Calculated properties

- Nb₃V₂N₅ (space group No. 187), As(N) (next to 3 Nb and 3 V), 1 out of 20: r2SCAN+D3(BJ) mean density of states in a window of roughly ±0.4 eV centred on EF 0.188 states/eV per atom
- NbTi₂TeSe₅ (space group No. 8): r2SCAN+SOC (remark: doubtful: it includes the strain energy of another functional's geometry) formation energy per atom -1.1 eV/atom
- ordered In₀.₂Ga₀.₈As₀.₆Sb₀.₄ (space group No. 160): r2SCAN-L mean density of states in a window of roughly ±0.2 eV centred on EF 0.024 states/eV per atom
- ordered Sn₀.₀₆₂₅Si₀.₄₃₇₅Ge₀.₅ (space group No. 25), neutral V(Si) (site 1 of 5), 32-atom host supercell, chemical potentials taken from the elemental phases: rev-vdW-DF2 (remark: doubtful: it includes the strain energy of another functional's geometry) E_f 0.9 eV
- CoFe, slab model of the (110) surface, ~8 Å thick, outermost Fe replaced by Ru: PBEsol magnetization M 1.9 μB/atom
- CaNiGa2 (space group Cmcm), (110) surface, 3.7 Å film: r2SCAN surface energy per unit area 1.1 J/m2
- ordered PbS₀.₅Se₀.₂₅Te₀.₂₅ (space group No. 6), neutral V(S) (site 1 of 2), 32-atom host supercell, chemical potentials taken from the elemental phases: HSE06 (remark: doubtful: it includes the strain energy of another functional's geometry) E_f 2.3 eV
- NiPdPt2Bi4 (space group P2/m): BEEF-vdW mean density of states in a window of roughly ±0.4 eV centred on EF 0.523 states/eV per atom
- TaW₅ (space group No. 12), (100) facet, thickness t = 4.8 Å: HSE06 (remark: doubtful: it includes the strain energy of another functional's geometry) surface energy per unit area 4.8 J/m2
- diamond-cubic Ge (space group No. 227), Cr(Ge), 1 out of 54: r2SCAN0 net spin magnetic moment per cell 2 μB, largest local magnetic moment (spin contribution) 3.392 μB
- ordered Cd₀.₃₇₅Zn₀.₆₂₅Te (space group No. 160), neutral V(Te) (site 2 of 8), 48-atom host supercell, chemical potentials taken from the elemental phases: PBEsol E_f 2.7 eV
- V4AgTe8 (space group I-4m2), neutral V interstitial, 26-atom cell: PBEsol mean density of states in a window of roughly ±0.4 eV centred on EF 0.730 states/eV per atom, spin polarisation near the Fermi level 15.71 %, net spin magnetic moment per cell 13.51 μB, largest local magnetic moment (spin contribution) 1.991 μB
- Hf₄NbC₂N₃ (space group No. 107), neutral V(Nb), 50-atom host supercell, chemical potentials taken from the elemental phases: HSE06 (remark: doubtful: it includes the strain energy of another functional's geometry) E_f 4.2 eV
- Ir5Al6 (space group C2/m), Sn substituting for Al (12-fold site), 1 in 18: r2SCAN+SOC mean density of states in a window of roughly ±0.4 eV centred on EF 0.247 states/eV per atom
- SnPt₂O₆, neutral V(O) (next to 3 Pt) in a sheet, supercell size: 27 atoms: sX-LDA (remark: doubtful: the run may have ended in a false, metastable or unconverged electronic or spin state) EA 6.8 eV
- SnSiTe3 (space group P-31m): r2SCAN (remark: doubtful: it includes the strain energy of another functional's geometry) formation energy per atom -0.2 eV/atom
- La2CoAg (space group P21/m), (110) surface, 10.3 Å film: r2SCAN surface energy per unit area 0.8 J/m2
- Hf4BC3 (space group Pm-3m), neutral C interstitial, 32-atom cell: r2SCAN maximum change in position of a host atom 2.250 Å
- FeCoPt₂ (space group No. 47): EAM (force field) compression modulus 224 GPa
- Au₄Ag₅In, slab model of the (100) surface, ~7 Å thick, indexed on the ordered crystal's axes, outermost Ag replaced by Pt: PBEsol (remark: doubtful) electron work function 5.1 eV
- Ag6TaNbTe8 (space group P-4m2), Ni substituting for Ag (site 1 of 3), 1 in 12: HSE06 net spin magnetic moment per cell 1 μB, largest local magnetic moment (spin contribution) 0.909 μB
- ScHfRhZn (space group F-43m), Fe substituting for Rh, 1 in 8: PBEsol+DMFT max. long-lived d moment (PM state) 0.382 μB, highest instantaneous on-site magnetic moment of the d electrons 1.806 μB
- ordered MgSe₀.₅Te₀.₅ (space group No. 123), (110) facet, thickness t = 14.3 Å: r2SCAN EA 3.8 eV
- Sc₃HfO₆ (space group No. 11): MACE-MPA-0 (machine-learned potential) compression modulus 169 GPa
- CdHg₆SeTeS₅ (space group No. 8): PET-OMat-S+D3(BJ) (machine-learned potential) formation energy per atom -0.2 eV/atom
- Hf₆In₂S (space group No. 225), Zn(In), 1 out of 8: vdW-DF2 substitution energy 0.4 eV
- NpIr₂Si₂ (space group No. 129), neutral V(Ir) (4-fold site), supercell size: 40 atoms: PBEsol (remark: not the ground state) average outward relaxation of the first-neighbor shell around the defect -0.169 Å, maximum change in position of a host atom 0.176 Å
- HfTi2Te6 (space group P-31m), sheet, 2 layers: rVV10 cleavage energy Ecl 0.5 J/m2
- MgZrIrAl (space group No. 216): PET-MAD-S 1.6 (machine-learned potential) formation energy per atom -0.6 eV/atom
- RhAl₅ (space group No. 140), Zn(Al) (2-fold site), 1 out of 20: PBEsol mean density of states in a window of roughly ±0.4 eV centred on EF 0.353 states/eV per atom
- TiGeO₄ (space group No. 13), Sb(Ti), 1 out of 4: LDA (remark: doubtful) net spin magnetic moment per cell 0.000 μB, largest local magnetic moment (spin contribution) 0.000 μB
- TaMoN (space group No. 129), (101) facet, thickness t = 11.4 Å: r2SCAN (remark: doubtful) mean density of states in a window of roughly ±0.2 eV centred on EF 0.480 states/eV per atom